Simulation summary

transition-state theory with Eckart tunneling on r²SCAN-D4//ωB97X-D3(BJ) run on the gas-phase abstraction Rh(Me-amd)(CO)2 + Cl → Rh(CH3NC(CH2)NCH3)(CO)2 + HCl, Me-amd: N,N'-dimethylacetamidinate (remark: not checked against measurements; overstated, as the saddle lies below the reactants; the pair may be trapped as a complex) finished: log10 k at 100 °C (high-pressure limit, k in cm³ molecule⁻¹ s⁻¹) = -9.4, log10 k at 200 °C (high-pressure limit, k in cm³ molecule⁻¹ s⁻¹) = -9.4, log10 k at 300 °C (high-pressure limit, k in cm³ molecule⁻¹ s⁻¹) = -9.3, log10 k at 400 °C (high-pressure limit, k in cm³ molecule⁻¹ s⁻¹) = -9.3
rev-vdW-DF2 + harmonic transition-state theory run on inward diffusion of F at the Al-terminated Al3Ti(110) surface, 1.4 F atoms/nm², from its most stable site up to 2.15 Å deep to that 2.15 to 5 Å deep (remark: not checked against measurements) finished: common logarithm of the first-order rate constant (s⁻¹) at 200 °C = 9.3, common logarithm of the first-order rate constant (s⁻¹) at 300 °C = 9.9, common logarithm of the first-order rate constant (s⁻¹) at 400 °C = 10.3
r²SCAN run on monoclinic HfO2 (P21/c), C on O's site next to a vacancy of O, on the O site with 3 Hf neighbours at a mean 2.08 Å and the O site with 3 Hf neighbours at a mean 2.08 Å, net spin 1 μB at charge +3 and 0 μB at charge +2, in a metastable form at charge +2 (remark: it has rearranged away from the named sites; one charge is never the lowest (negative U); such barriers missed their lab check, and real ones can be far lower) finished: height of the crossing point above the initial-state minimum in the configuration coordinate diagram, electron capture at q = +3 = 0.81 eV, Marcus electron-capture barrier, q = +3 = 0.40 eV
binary-encounter-Bethe (BEB) theory on G0W0 levels//ωB97X-D3(BJ) run on gaseous Ga(SiCl3)Cl2, name: dichloro(trichlorosilyl)gallium (remark: not checked against measurements) finished: electron-impact ionisation rate coefficient for Maxwellian electrons at kT = 2 eV = 3.5e-16 m³/s, electron-impact ionisation rate coefficient for Maxwellian electrons at kT = 3 eV = 3.6e-15 m³/s, electron-impact ionisation rate coefficient for Maxwellian electrons at kT = 5 eV = 2.7e-14 m³/s, electron-impact ionisation rate coefficient for Maxwellian electrons at kT = 10 eV = 1.5e-13 m³/s
RPBE//rev-vdW-DF2 run on H2O* + Cl* → HCl* + OH* on Al/Cu-terminated θ-CuAl2(101) (remark: the top lies below the separated reactants or products) finished: activation barrier with respect to the separately adsorbed reactants = 0.60 eV
harmonic transition-state theory on rev-vdW-DF2 run on the reaction Ru(cyclo[CH2CHCHCHCHCH])(PhEt)* → Ru(PhEt)* + cyclo[CH2CHCHCHCHCH]* on Ru(10-15), PhEt: ethylbenzene (remark: this method missed its lab check on barriers; an adsorbate's ring lies on the surface, and has nearly left its metal) finished: base-10 logarithm of the forward reaction rate constant in s⁻¹ at 200 °C = 9.7, base-10 logarithm of the forward reaction rate constant in s⁻¹ at 300 °C = 10.2, base-10 logarithm of the forward reaction rate constant in s⁻¹ at 400 °C = 10.6, log10 of the reverse reaction rate per site in s⁻¹ at unit coverages and 300 °C = 3.2
r²SCAN run on amorphous Ga-Zn oxide (Ga:Zn = 2:1), O atom (bonded to 1 Ga and 2 Zn; 3.60 Å from the defect) at an O vacancy (charge +2; the missing O was bonded to 2 Ga and 1 Zn; nearest metals Zn at 2.2 Å, Ga at 2.9 Å, Ga at 3.4 Å, Ga at 3.4 Å and Zn at 3.4 Å) (remark: such values missed their lab check; a learned potential made the glass; includes a lasting rearrangement of the glass; the sign means little, as η is near 1) finished: nuclear quadrupole coupling constant C_Q of ¹⁷O = 4.83 MHz, ηQ = 0.91
HSE06 run on wurtzite AlN, defect pair of Mg replacing Al and Mg replacing Al (MgAl–MgAl), charge 0, spin 1, about Cs symmetry, nucleus: Al with 4 N at 1.89 to 1.90 Å, 5.76 Å from the atom with the most spin finished: ²⁷Al CQ = 1.14 MHz, quadrupolar asymmetry parameter ηQ = 0.32, atomic spin population (Voronoi partitioning) = -0.004 electrons, net s-electron spin within the atom's projector augmented-wave sphere = 0.001 electrons, p-projected spin magnetization within the atom's PAW sphere = -0.001 electrons, d-orbital spin population in the atom's PAW sphere = -0.001 electrons
RPBE//rev-vdW-DF2 run on Rh(EtCp) adsorbed on Rh(100) (remark: the same calculation in rev-vdW-DF2 missed its lab check) finished: formation energy relative to Rh(s), CH4(g) and H2(g) = 7.19 eV
HSE06 (partly with r²SCAN force constants) + T-matrix run on diamond (C), substitutional Sc atom (ScC), net charge -1 e (remark: not checked against measurements; from a small supercell, whose images affect the defect strongly) finished: frequency of the lowest phonon-scattering resonance, sharp or broad, determined from scattering phase shifts = 4.6 THz
HSE06 ΔSCF on r²SCAN geometries run on amorphous indium gallium zinc oxide with an atomic ratio of In:Ga:Zn = 1:1:2, O atom (neighbours In at 2.04 Å (which has 5 O), In at 2.12 Å (6 O), In at 2.23 Å (6 O), Zn at 2.25 Å (5 O); 3.05 Å from the defect) at an O vacancy (charge +2; the missing O was bonded to 2 In, 1 Ga and 1 Zn; nearest metals In at 2.3 Å, Zn at 2.5 Å, Ga at 2.8 Å, In at 2.8 Å and Ga at 3.0 Å) (remark: not checked against measurements; a learned potential made the glass; without the cell's charged background, about 0.2 eV higher per unit of positive charge) finished: O 1s XPS binding energy shift vs. the mean over O atoms in the defect-free film = -0.21 eV
harmonic transition-state theory on optB88-vdW//rev-vdW-DF2 run on reaction AlH2(Cp)* → AlH(Cp)* + H* on Al/Cu-terminated η2-CuAl(001) (axes b < c < a) (remark: the same calculation in rev-vdW-DF2 missed its lab check on barriers; no saddle was found on the path) finished: base-10 logarithm of the forward reaction rate constant in s⁻¹ at 200 °C = 9.9, base-10 logarithm of the forward reaction rate constant in s⁻¹ at 300 °C = 10.6, base-10 logarithm of the forward reaction rate constant in s⁻¹ at 400 °C = 11.2, log10 of the reverse reaction rate per site in s⁻¹ at unit coverages and 300 °C = 11.5, log10 of the fraction of gas-phase collisions with the surface that lead to reaction at 300 °C = 0.0